Calculated properties

r2SCAN+rVV10 run on V0.125Cd0.875S in P6_3mc, random solid solution finished: enthalpy of formation = -0.78 eV per atom
HSE06 run on diamond (carbon), O-vacancy complex finished: double acceptor level (−/2−) above Ev = 4.89 eV, double acceptor level (−/2−) below Ec = 0.42 eV
r2SCAN run on tetragonal La2MoO6 in I-42m, (102) facet, top layer O (out of LaO), then La (out of LaO) and O, from the bulk band edges finished: ionisation energy = 6.50 eV
r2SCAN run on cubic CPrRh3 in Pm-3m, (100) facet, top layer Rh2C, then PrRh and, on the other side, top layer PrRh, then Rh2C finished: mean surface energy γ = 1.66 J m⁻², mean direction-averaged surface stress (tensile positive) = 3.8 N/m
HSE06 run on rutile tin dioxide, N dopant on an O site next to a Sb dopant on a Sn site (remark: N_O–Sb_Sn(+6) may not be converged; the host may rearrange around N_O–Sb_Sn(+6)) finished: total magnetisation (charge state +6) = 0 Bohr magnetons
r2SCAN+rVV10 with HSE06 band edges run on monoclinic CsOH·3H2O in P2_1/c, Cs vacancy (remark: further charges may be stable) finished: N_unpaired (q = 0) = 1, N_unpaired (q = -1) = 0.00
r2SCAN run on monoclinic B2Pd5 in C2/c, (100) facet, top layer half a layer of Pd, then Pd and B finished: mean of the two principal surface stresses (tension positive) = 1.5 N/m
r2SCAN with HSE06 band edges run on Mg2GeO4 in Pnma, Mg vacancy, site 4a at 0 0 0 finished: double acceptor level (−/2−) above Ev = 2.63 eV, double acceptor level (−/2−) below Ec = 2.85 eV